With r²SCAN, we obtain for the (01-15) surface of LaAgTi2O6 (R32) a surface formation energy of 0.9 J/m². Calculations on the (0001) surface of Ca3Hf6N8 (P-3m1) with GGA-PBEsol yield a surface formation energy of 0.7 J/m². With r²SCAN, we obtain for the (101) surface of Ta3Ru8Al5 (I4/mmm) a surface formation energy of 3.0 J/m². With r²SCAN, we obtain for the (001) ScCoO₃ perovskite surface (spin-restricted) (remark: may be polar) a surface formation energy of 2.3 J/m². Calculations on the (120) orthorhombic BeSiP₂ surface (Pna2₁, No. 33) with r2SCAN+rVV10 yield a surface formation energy of 1.2 J/m². Calculations on the (010) monoclinic AlZn₂PN₄ surface (Pc, No. 7) with r²SCAN yield a surface formation energy of 1.8 J/m². Calculations on the (0001) surface of K4Mo14N21 (P-6) with r²SCAN yield a surface formation energy of 0.7 J/m². Calculations on the (001) surface of Sc2TiN3 (P4/nmm) with r²SCAN yield a surface formation energy of 1.3 J/m². With r²SCAN, we obtain for the (001) orthorhombic GaHoO₃ surface (Pnma, No. 62) a surface formation energy of 1.6 J/m². Calculations on the (01-12) trigonal SbSiAs₄Te₃ surface (P-3, No. 147) with r²SCAN yield a surface formation energy of 0.3 J/m². Calculations on the (010) orthorhombic Ca₃TeSeS surface (Imm2, No. 44) with r²SCAN yield a surface formation energy of 0.4 J/m². With r²SCAN, we obtain for the (111) monoclinic MgLaSrSbO₆ surface (P2₁, No. 4) a surface formation energy of 1.4 J/m². Calculations on the (10-11) surface of PrPtSb (P-6m2) with r²SCAN yield a surface formation energy of 0.9 J/m². Calculations on the (211) tetragonal ReWNb₄B₄ surface (P4/m, No. 83) with r²SCAN yield a surface formation energy of 3.3 J/m². Calculations on the (01-18) rhombohedral Nb₄TaS₄ surface (R3m, No. 160) with r²SCAN yield a surface formation energy of 1.3 J/m². With r²SCAN, we obtain for the (021) orthorhombic Rb₂SiO₃ surface (Cmce, No. 64) a surface formation energy of 0.3 J/m².